First-principles data

Task: estimate the HSE06 result for Ba₂NdBiO₆ (C2/m, #12) (remark: 4f levels left out).
Answer: calculated least direct gap 3.64 eV

Q: What does HSE06 give for NaMoO₃F (P2₁/m, #11)?
A: The net magnetic moment is 0.00 μB/atom.

Q: What does r²SCAN+D4 give for Al(SeH)Se (Pma2, #28)?
A: The net magnetic moment is 0.00 μB/atom.

Task: estimate the r2SCAN result for K₃Cu₃P₂ (R3̄m, #166) (temperature: 300, carriers: electrons, doping: 19).
Answer: static permittivity, as AMSET was given it 10.9, polar phonon's effective energy 18 meV and longitudinal modulus, as AMSET was given it 48 GPa

Q: What does HSE06 give for BiBO₃ (P2₁/c, #14)?
A: The net magnetic moment is 0.00 μB/atom.

Q: What does r2SCAN give for CdH (Fm-3m)?
A: The formation energy is 0.62 eV/atom.

Task: estimate the r²SCAN+rVV10 result for Na₂InSn (Pmmm, #47) (species: O2).
Answer: energy given off on taking up O2 7.58 eV per molecule and mass that the first step takes up as O2 4.3 %

Q: What does r²SCAN+rVV10 give for Cs₂AgIrF₆ (Fm3̄m, #225)?
A: The net magnetic moment is 0.00 μB/atom.

Task: estimate the r²SCAN+rVV10 result for LiSr2CuH6 (I4/mmm) (no spin).
Answer: formation energy -0.51 eV/atom

Task: estimate the r²SCAN+rVV10 result for Rb₂SnBr₂Cl₂ (I4/mmm, #139).
Answer: calculated band gap 1.54 eV

Task: estimate the r²SCAN+rVV10 result for LiSiBO₄ (I4̄, #82).
Answer: calculated band gap 7.38 eV

Task: estimate the r²SCAN+rVV10 result for Nb₂CCl₂ (R3̄m, #166).
Answer: density 5.60 g/cm³, energy above competing phases 97 meV/atom, cohesive energy 5.93 eV/atom and states at Fermi level 0.32 per eV per atom

Task: estimate the PBE result for CsNbOS₂ (P4mm, #99).
Answer: volume 26.4 Å³/atom

Q: What does r2SCAN give for UWB2 (Pnma)?
A: The volume is 13.0 Å³/atom.

Q: What does r²SCAN+rVV10 give for Rb2Ga12Se13 (P-6)?
A: The formation energy is -0.76 eV/atom.

Q: What does r2SCAN give for Nb₃Re₂ (P4/mmm, #123)?
A: The formation energy is -0.30 eV/atom.

Q: What does r2SCAN give for LaSiH (Cmcm, #63)?
A: The phonon-limited resistivity at 300 K is 34.4 μΩ cm.

Q: What does r2SCAN give for AgCd₂InS₄ (Pmn2₁, #31)?
A: The net magnetic moment is 0.00 μB/atom.

Q: What does r2SCAN give for Zr3F11 (C2)?
A: The largest atomic moment is 0.14 μB, the magnetisation is 0.00 T and the lead of parallel spins over the best other order is -3.2 meV per magnetic atom.

Q: What does r2SCAN give for Sr₂BiTaO₆ (Cmc2₁, #36)?
A: The density is 6.34 g/cm³, the energy above competing phases is 61 meV/atom and the cohesive energy is 5.83 eV/atom.

Q: What does PBEsol give for Ba₂Al₂GeSi (P6̄m2, #187)?
A: The phonon-limited resistivity at 300 K along the best direction is 89.33 μΩ cm, the ratio of the highest to the lowest resistivity by direction is 3.78, the phonon-limited resistivity at 77 K by Ziman's formula is 26.12 μΩ cm, the rise of the phonon-limited resistivity with temperature at 300 K is 0.34 % per K, the Drude lifetime of the electrons at 300 K is 3.5 fs and the plasma energy in PBEsol is 3.43 eV.

Task: estimate the r²SCAN, with a core hole result for Se2Br3Cl3 (P-1) (element: Se).
Answer: mean Se 3d5/2 binding energy with a core hole 56.00 eV and range of the Se 3d5/2 binding energies over the sites 0.93 eV

Q: What does r²SCAN+rVV10 give for MgPd2 (Pnma)?
A: The volume is 15.1 Å³/atom.

Task: estimate the HSE06 result for NbVO5 (Pna21).
Answer: formation energy -2.61 eV/atom

Q: What does r2SCAN give for PbHgF₄ (P4/mmm, #123)?
A: The formation energy is -2.09 eV/atom.

Q: What does r2SCAN give for Ra₄BiS₅ (I4/m, #87)?
A: The density is 6.22 g/cm³, the energy above competing phases is 126 meV/atom, the cohesive energy is 4.07 eV/atom and the states at Fermi level is 0.15 per eV per atom.

Q: What does r²SCAN+rVV10 give for ScCoSi₂ (Cmcm, #63)?
A: The volume is 14.7 Å³/atom.

Task: estimate the PBEsol result for CaY₃Pd₄ (Im3̄m, #229).
Answer: formation energy -0.81 eV/atom

Q: What does HSE06 give for thortveitite-type Mg₂As₂O₇ (C2/m, #12)?
A: The calculated band gap is 5.52 eV.

Task: estimate the r2SCAN result for MgTcB₄ (Cmmm, #65).
Answer: volume 9.5 Å³/atom

Q: What does r²SCAN+rVV10 give for AgGaSiTe4 (I-4)?
A: The density is 5.48 g/cm³, the energy above competing phases is 11 meV/atom and the cohesive energy is 3.21 eV/atom.

Task: estimate the an optimally tuned hybrid (PBE-based, with a spin-orbit correction) result for SrZnAsF (P4/nmm, #129).
Answer: calculated excess of the least direct gap over the band gap, by the optimally tuned hybrid 0.00 eV